a dielectric-dependent hybrid with spin–orbit coupling gives NaNbO$_3$/Ag$_{0.5}$K$_{0.5}$TaO$_3$ grown on SrTiO$_3$(001) (remark: this method failed a lab check: barrier for electrons) a conduction-band offset (Ag0.5K0.5TaO3 minus NaNbO3) of 0.406 eV. r²SCAN+rVV10 with HSE06 band edges gives SrTiO$_3$(110) on cubic GaN(110) a valence-band offset (SrTiO$_3$ minus GaN) of -1.36 eV and a conduction-band offset (SrTiO$_3$ minus GaN) of -1.03 eV. When the interface of GaN with SrTiO3 is measured, the valence band offset is 0.1 eV (GaN's edge is the higher, MBE film, XPS) and the conduction band offset is 0.2 eV (GaN's edge is the higher, MBE film, XPS). r²SCAN+rVV10 with HSE06 band edges gives BaAu$_2$P$_4$(111) on AgInS$_2$(103) a valence-band offset (BaAu$_2$P$_4$ minus AgInS$_2$) of 0.61 eV and a conduction-band offset (BaAu$_2$P$_4$ minus AgInS$_2$) of -0.08 eV. r²SCAN+rVV10 gives In(101) deposited on spinel-type MgAl$_2$O$_4$(001) an interfacial separation of 2.92 Å. r²SCAN+rVV10 gives Fm-3m NiSi2(110) on Pnma Sb2S3(101) (remark: this method failed a lab check: work of separation) a work of interfacial separation of 0.47 J/m2. r2SCAN gives the Rh–O-terminated diamond(110) interface an interface energy per unit area of 2.81 J/m2. r²SCAN+rVV10 with HSE06 band edges predicts that AsS$_2$(100) on rhombohedral Al$_2$O$_3$(0001) has a valence-band offset (AsS$_2$ minus Al$_2$O$_3$) of 1.70 eV and a conduction-band offset (AsS$_2$ minus Al$_2$O$_3$) of -4.45 eV. r²SCAN+rVV10 gives V$_3$B$_4$(001) deposited on AgAlTe$_2$(110) a shortest nearest-neighbour distance across the interface of 2.27 Å and a potential step due to the interface dipole of -0.48 eV. HSE06 with spin–orbit coupling gives In0.3125Al0.6875N/In0.125Ga0.875N on GaN(0001) a conduction-band offset (In$_{0.125}$Ga$_{0.875}$N minus In$_{0.3125}$Al$_{0.6875}$N) of -0.144 eV, a calculated energy gap of In$_{0.3125}$Al$_{0.6875}$N of 2.908 eV and a calculated energy gap of In$_{0.125}$Ga$_{0.875}$N of 2.746 eV. r2SCAN gives the HfGe–InP(001) interface an interface energy per unit area of 0.25 J/m2. r²SCAN+rVV10 gives CoAl(111) deposited on SrMg$_2$Bi$_2$(0001) a shortest nearest-neighbour distance across the interface of 2.50 Å and a potential step due to the interface dipole of 1.34 eV. r²SCAN+rVV10 with HSE06 band edges gives NiAl(110) deposited on fluorite-type ThO$_2$(111) an n-type barrier height of 2.33 eV. r²SCAN+rVV10 gives Ir(001) deposited on HfO$_2$(110) (polar orthorhombic hafnia type) (remark: this method failed a lab check: a work of adhesion's change between two substrates) a work of separation (WoS) of 2.20 J/m2, a work of adhesion (capped at twice the metal surface energy) of 2.20 J/m2 and a Young's contact angle of 112 °. r²SCAN+rVV10 gives Immm Nb3B4(101) on R-3 MgTiO3(10-14) (remark: this method failed a lab check: work of separation) a work of interfacial separation of 1.73 J/m2. r2SCAN predicts that Ti$_5$Si$_3$(0001)/Si(111) interface with Co substituted for Ti (sheet concentration of 1.95×10¹⁴ atoms/cm²) (remark: another sort of site lies lower; a nearly equal site gives another shift; an idealized interface; this method failed its lab check) has an electron Schottky barrier height of 0.41 eV and a SBH for holes of 0.37 eV. r²SCAN+rVV10 predicts that Cu(111) on Ti-ended Ti2SnC(0001) (211 MAX structure) has a work of separation (WoS) of 4.13 J/m2, a work of adhesion (capped at twice the metal surface energy) of 3.71 J/m2, a Young's contact angle of 0 ° and an interfacial separation of 2.25 Å. r²SCAN+rVV10 predicts that cubic ZrO$_2$(110) (distorted by relaxation) deposited on Al(110), which rearranged (remark: it rests on a soft mode; an idealized interface; this method failed its lab check) has a relaxed-ion interfacial 1/C of 0.2 m²/F and a ΔEOT in the static (relaxed-ion) limit of 0.1 Å. r²SCAN+rVV10 with HSE06 band edges gives Nb(110) on ScTaO$_4$(010) (remark: this method failed a lab check: a barrier's change between two metals on one substrate) an n-type barrier height of 1.29 eV and a p-type barrier height of 4.51 eV. a dielectric-dependent hybrid with spin–orbit coupling gives KNbO$_3$/Pb$_{0.5}$Ba$_{0.5}$SnO$_3$ grown on LaScO$_3$(001) a valence-band offset (KNbO3 minus Pb0.5Ba0.5SnO3) of 0.172 eV, a calculated energy gap of KNbO$_3$ of 2.785 eV and a calculated energy gap of Pb0.5Ba0.5SnO3 of 3.105 eV. HSE06 with spin–orbit coupling gives GaAs0.875Sb0.125/AlAs0.875Sb0.125 on GaAs(001) a conduction-band offset (AlAs$_{0.875}$Sb$_{0.125}$ minus GaAs$_{0.875}$Sb$_{0.125}$) of 0.062 eV, a valence-band offset (GaAs$_{0.875}$Sb$_{0.125}$ minus AlAs$_{0.875}$Sb$_{0.125}$) of 0.505 eV, a calculated energy gap of GaAs$_{0.875}$Sb$_{0.125}$ of 1.057 eV and a calculated energy gap of AlAs$_{0.875}$Sb$_{0.125}$ of 1.624 eV. HSE06 with spin–orbit coupling gives Al0.5Ga0.5As/In0.125Al0.6875Ga0.1875As0.375P0.625 on Al0.5Ga0.5As(110) a conduction-band offset (In$_{0.125}$Al$_{0.6875}$Ga$_{0.1875}$As$_{0.375}$P$_{0.625}$ minus Al$_{0.5}$Ga$_{0.5}$As) of -0.264 eV, a valence-band offset (Al$_{0.5}$Ga$_{0.5}$As minus In$_{0.125}$Al$_{0.6875}$Ga$_{0.1875}$As$_{0.375}$P$_{0.625}$) of 0.333 eV, a calculated energy gap of Al$_{0.5}$Ga$_{0.5}$As of 1.955 eV and a calculated energy gap of In$_{0.125}$Al$_{0.6875}$Ga$_{0.1875}$As$_{0.375}$P$_{0.625}$ of 2.025 eV. r²SCAN+rVV10 predicts that tetragonal YSi$_2$(001) deposited on Ta$_3$Al$_2$C(110) has a work of interfacial separation of 3.39 J/m2, a shortest nearest-neighbour distance across the interface of 2.44 Å and a ΔΦ (YSi$_2$ relative to Ta$_3$Al$_2$C) of 0.51 eV. r²SCAN+rVV10 with HSE06 band edges gives Sb(0001)/WSSe monolayer (S side down) (remark: this method failed a lab check: a barrier's change between two contacts, against spectra) an n-type barrier height of 0.224 eV and a p-type barrier height of 1.706 eV. r2SCAN gives the amorphous-SiO$_2$/mostly crystalline HfO$_2$ interface with an oxide layer of Sn and Ti in a 75:25 ratio (remark: a learned potential made the glass) a shift in threshold voltage of -0.177 V, an added stack thickness Δt of 2.682 Å and an energy per cation with respect to the bulk crystalline oxide of 0.621 eV. r2SCAN gives Tc in Mo at 400 K a ΔG$_{seg}$ at grain boundaries of -0.497 eV, a segregation energy at the most favourable site of -0.749 eV and a volume change per solute atom of -1.319 Å³. r²SCAN+rVV10 predicts that Pca21 HfO2(110) on P-4m2 AlGaAs2(100) [zincblende (110)] has a work of interfacial separation of 1.24 J/m2, a shortest nearest-neighbour distance across the interface of 1.74 Å and a potential step due to the interface dipole of -1.60 eV. r²SCAN+rVV10 with HSE06 band edges predicts that Ti(10$\bar{1}$1) on cubic CdS(110) (remark: this method failed a lab check: a barrier's change between two metals on one substrate) has an n-type barrier height of 0.13 eV and a p-type barrier height of 1.98 eV. As measured, Ti on CdS has a Schottky barrier for electrons of 0.84 eV (300 K, n-type; average where reported values spread). r²SCAN+rVV10 predicts that Ta(110) deposited on rock salt-type ZrN(110) has a work of separation (WoS) of 4.09 J/m2, a work of adhesion (capped at twice the metal surface energy) of 4.09 J/m2, a Young's contact angle of 65 ° and an interfacial separation of 2.31 Å. r²SCAN+rVV10 with HSE06 band edges predicts that RhTe(10$\bar{1}$1) on MgCN$_2$(11$\bar{2}$0) (remark: this method failed a lab check: a barrier's change between two metals on one substrate) has an n-type barrier height of 2.92 eV and a p-type barrier height of 2.11 eV. r²SCAN+rVV10 gives Ga$_2$AsP(112) [zincblende (110)] deposited on YScO$_3$(100) a work of interfacial separation of 1.36 J/m2, a shortest nearest-neighbour distance across the interface of 1.93 Å and a potential step due to the interface dipole of 1.42 eV. HSE06 with r²SCAN's spin-orbit shift gives MoSSe on ZrSe2 a calculated energy gap of ZrSe$_2$ of 1.075 eV and a calculated energy gap of MoSSe of 1.938 eV. r²SCAN+rVV10 predicts that Ta(110) deposited on MnP-type NiGe(210) (remark: this method failed its lab check) has a work of separation (WoS) of 3.63 J/m2, a work of adhesion (capped at twice the metal surface energy) of 3.63 J/m2 and a Young's contact angle of 74 °.